First-principles data

DFT (r2SCAN) run on LaYH6O6 in P-6, no. 174 finished: electron effective mass = 0.60 m_e
vdW-DF-C09 run on lithium indate (LiInO2) in P6_3/mmc, no. 194 finished: electron effective mass = 0.30 m_e
GLLB-SC run on KAg2PS4 in I-42m, +1% biaxial strain in the (100) plane finished: electron effective mass = 0.26 m_e
DFT (PBEsol) run on ordered SrZr0.5Ti0.5O3 in Fm-3m, no. 225, -2% biaxial strain parallel to (111) finished: electron effective mass = 0.55 m_e
PBE+D3(BJ) run on Sn3SSe5 in R3, no. 146, (0001) plane strained biaxially by +1.5%, remaining dimensions unchanged finished: electron effective mass = 0.30 m_e
DFT (PBE) run on ordered In1.5Al0.5O3 in R3, no. 146 finished: electron effective mass = 0.21 m_e
rev-vdW-DF2 run on ScGe2SbTe5 in P3m1, +3% biaxial strain in the (0001) plane (remark: doubtful) finished: electron effective mass = 0.21 m_e
DFT (PBEsol) run on ordered Hf0.25Zr0.75O2 in P-4m2, no. 115, [110], [001] shear strain component = +5.4% finished: electron effective mass = 0.83 m_e
DFT (r2SCAN) run on CdI2, sheet, +2% biaxial strain in its plane finished: electron effective mass = 0.49 m_e
DFT (PBE) run on ordered Cd0.5Zn0.5Se in P3m1, no. 156, same cell size and shape as CdZnS2 finished: electron effective mass = 0.09 m_e
DFT (PBEsol) run on In2AlBN4 in Cm, no. 8 finished: electron effective mass = 0.16 m_e
DFT (PBEsol) run on rutile hafnium dioxide, +3% [110] uniaxial strain finished: electron effective mass = 0.70 m_e
DFT (PBEsol) run on Li4TaBiNb2O12 in R3, no. 146, -1.5% [0001] uniaxial strain finished: electron effective mass = 2.30 m_e
DFT-LDA run on ordered In0.5Ga0.5S in P3m1, no. 156 finished: electron effective mass = 0.14 m_e
DFT (PBEsol) run on ordered In0.25Al0.75P in Pm, no. 6, under 1 GPa pressure finished: electron effective mass = 0.31 m_e
DFT (PBE) run on ordered Sn0.25Ge0.75S in Cm, no. 8 (remark: doubtful: the gap is so narrow that the bands may be inverted) finished: electron effective mass = 0.19 m_e
DFT (PBEsol) run on ordered Hg0.5Zn0.5S in Cm, no. 8, +1.6% biaxial strain parallel to (001) finished: electron effective mass = 0.06 m_e
DFT (PBEsol) run on Zn3SeTe2 in P3m1, no. 156 finished: electron effective mass = 0.09 m_e
DFT-LDA run on ordered Sb2Se1.5Te1.5 in Pm, no. 6 (remark: doubtful: the gap is so narrow that the bands may be inverted) finished: electron effective mass = 0.30 m_e
DFT (PBEsol) run on Cs4BiNbI12 in R-3m, no. 166 (remark: doubtful) finished: electron effective mass = 2.03 m_e
DFT (r2SCAN) run on ZrTiCo2Bi2 in P-4m2 (remark: doubtful) finished: electron effective mass = 1.79 m_e
RPBE run on Ba3ICl5, isolated sheet, same cell size and shape as Pb3ICl5 finished: electron effective mass = 0.78 m_e
DFT (PBEsol) run on YSc2InN4 in P2/m, no. 10 finished: electron effective mass = 0.28 m_e
DFT (PBEsol) run on Y4Ga3BN8 in Pm, on the lattice of In4Ga3BN8 finished: electron effective mass = 0.31 m_e